Simulation summary

Pt3S2Se4 in C2/m, monoclinic, neutral selenium-on-sulfur antisite, 27-atom cell / DFT-LDA / density of states N(E) averaged over approximately E_F ± 0.4 eV 0.191 states/eV per atom
Pd3Ni3GeSi2 in P-6, hexagonal, indium on the silicon site (next to 6 Ni and 3 Pd), 25% In / DFT (PBE) / density of states N(E) averaged over approximately E_F ± 0.4 eV 0.372 states/eV per atom
VReB4 in P-6m2, neutral Re vacancy, 24-atom cell / r2SCAN+rVV10 / density of states N(E) averaged over approximately E_F ± 0.4 eV 0.422 states/eV per atom
Ge2Si2C in R3m, rhombohedral, gallium on the silicon site (site 1 of 4), 25% Ga / DFT (PBEsol) / density of states N(E) averaged over approximately E_F ± 0.4 eV 0.208 states/eV per atom
Co3Ni2Si10 in C2/m, monoclinic, zinc on the silicon site (site 5 of 5), 1 in 30 / DFT (PBEsol) / density of states N(E) averaged over approximately E_F ± 0.4 eV 0.247 states/eV per atom
TaW3Se8 in P-6m2, hexagonal / PBE+D3(BJ) (remark: doubtful) / density of states N(E) averaged over approximately E_F ± 0.4 eV 0.202 states/eV per atom
V2H in I41/amd, tetragonal, neutral hydrogen monovacancy, 24-atom cell / DFT (PBE) / density of states N(E) averaged over approximately E_F ± 0.4 eV 0.778 states/eV per atom
AuCu3 in P-6m2 / PW91 / density of states N(E) averaged over approximately E_F ± 0.4 eV 0.320 states/eV per atom
PtAuSn4 in R-3m, rhombohedral, bismuth on the tin site (10-fold site), 1 in 16 / RPBE / density of states N(E) averaged over approximately E_F ± 0.4 eV 0.484 states/eV per atom
TaNbMo2P4 in Amm2, Pb substituting for Mo (site 1 of 2), 1 in 6 / vdW-DF-cx / density of states N(E) averaged over approximately E_F ± 0.4 eV 0.449 states/eV per atom
Ta2MoCN2 in Pm, monoclinic / LAK / density of states N(E) averaged over approximately E_F ± 0.4 eV 0.174 states/eV per atom
SrTiSi2 in Pmc21, neutral Si vacancy (4-fold site), 32-atom cell / DFT (PBEsol) / density of states N(E) averaged over approximately E_F ± 0.4 eV 0.843 states/eV per atom